First-principles data

formula & system & functional & remark & core-level Hf 4f7/2 binding energy (from the vacuum level of the adsorbate-free surface, calibrated to one measured line) [eV] \\
\hline
Si(100)-(2×1), with one Cl on each dimer atom & Hf atom (in C13H17HfO; bonded to O and 10 C, and to Cl of the surface) of reacted Hf(MeCp)2Me(OMe) (split into C13H17ClHfO (with Cl from the slab, with no bond to the surface) and CH3 (on Si)), coverage 0.42 per nm² & HSE06 ΔSCF on r²SCAN+rVV10 geometries & its lab check passed, but had no case like this; its calibration, in a metal, may not carry over; other products may be lower; less sure for a transition metal in a compound & 20.89 \\